Simulation summary

substitutional W on an Zn site with added H near the amorphous Al2O3/amorphous InGaZn4O7 interface, at a depth of 0.0 Å in amorphous Al2O3 from interface 1 by HSE (remark: one site in one model; this method missed its lab check) → isotropic HFCC (183W) of the atom with the largest spin population, charge state +2 -127.5 MHz